We ran PBEsol + SOC on Pt1 Rh1 Sb2 in P3̄m1 and found that its ħω_p,a is 6.1 eV and its plasma energy along the c axis is 5.5 eV. We ran r²SCAN on Sr3UZr2N6 in C2/m (at 600 K) (remark: metallic, and in good metals electrons carry most of the heat; the lattice part leaves out scattering by electrons, so may be too high) and found that its intragrain lattice thermal conductivity along a for a grain size of 100 nm is 2.9 W m⁻¹ K⁻¹, its lattice contribution to the thermal conductivity along b within one grain of size 100 nm is 2.9 W m⁻¹ K⁻¹ and its single-grain lattice thermal conductivity κ_l (c axis, 100 nm grain) is 2.7 W m⁻¹ K⁻¹. When Ga1 Rh1 S3 in Pnma is calculated with r²SCAN, the centroid of the Ga-projected phonon DOS is 184 1/cm, the centroid of the Rh-projected phonon DOS is 200 1/cm and the centroid of the S-projected phonon DOS is 287 1/cm. We ran r²SCAN on Al1 F6 Ga1 Zn1 in P312 and found that its NLO coefficient d_powder is 0.16 pm/V, its maximum second-order NLO coefficient d for co-polarized fundamental and SH waves is 0.23 pm/V and its Miller's delta is 0.061 pm/V.